We ran HSE on Cl on C's site in 3C-SiC (F-43m) (3C polytype, charge +2, spin 1/2, about Td symmetry, nucleus: C with 4 Si at 1.82 to 1.92 Å, 1.82 Å from the atom with the most spin, mean of 12 alike) (remark: the cell is far too small for this state) and found that its A_iso(¹³C) is 3.49 MHz, its dipolar ¹³C hyperfine coupling constant T (A∥ = a_iso + 2T) is -0.26 MHz, its Voronoi atomic spin population ρ is 0.003 electrons and its local p-channel spin population (PAW-sphere projection) is -0.003 electrons.

We ran DD-PBE0 on HSE06 geometries on the N–vacancy complex (N_C–V_C) in diamond (C) (charge -1, spin 1, about C3v symmetry, nucleus: C with 3 C at 1.49 to 1.50 Å, with the most spin, mean of 3 alike) and found that its A_iso(¹³C) is 131 MHz, its dipolar ¹³C hyperfine coupling constant T (A∥ = a_iso + 2T) is 27.4 MHz and its Voronoi atomic spin population ρ is 0.514 electrons.